First-principles data

[r2SCAN+rVV10] amorphous Si3N4 with 4.3 NH2 and 4.3 NH per nm², reaction [C6H4N3]* + MoCl5 → Cl* + [C6H4N3]MoCl4 at a full inhibitor layer of benzotriazole (bound by benzotriazole + NH2* → C6H4N3* + NH3; 3.4 per nm²), less one molecule per cell,, 1.16 nm² cell (remark: one patch of a glass that a learned potential made; the slab has a lower form): reacting Mo-N distance at the transition state = 3.07 Å, reacting Cl-Si distance at the transition state = 2.31 Å, reacting Mo-Cl distance at the transition state = 2.46 Å, reacting N-Si distance at the transition state = 2.49 Å